Calculated properties

Formula	System	Theory	Remark	Initial-state contribution to the defect-induced Al 2p binding-energy shift of an atom 1.8 Å from the defect's center [eV]	Defect-induced initial-state Ga 2p binding-energy shift for one atom 2.0 Å from the defect center (lower-valued of 2 site types at that distance) [eV]	Defect-induced ΔEB(Ga 2p) (initial state, one atom 2.0 Å from the defect center, higher of 2 distinct values there) [eV]	Initial-state contribution to the defect-induced O 1s binding-energy shift of an atom 2.6 Å from the defect's center [eV]	Initial-state contribution to the defect-induced O 1s binding-energy shift of an atom 2.7 Å from the defect's center [eV]	Defect-induced initial-state O 1s binding-energy shift for one atom 2.8 Å from the defect center (lower-valued of 2 site types at that distance) [eV]
amorphous Al₂O₃ film on amorphous InGa₃Zn₂O₈	interstitial O (charge -2; 0.8 Å into the amorphous InGa3Zn2O8 from the interface; nearest its centre are O at 0.0 Å, Al at 1.8 Å and Ga at 2.0 Å) in a stack	PBEsol on HSE06 geometries	atoms' shifts narrowly missed their lab check; one small model of the interface; includes a wider rearrangement of the stack; atoms move off their sites	-0.21	-0.71	-0.30	-0.48	-0.44	-0.34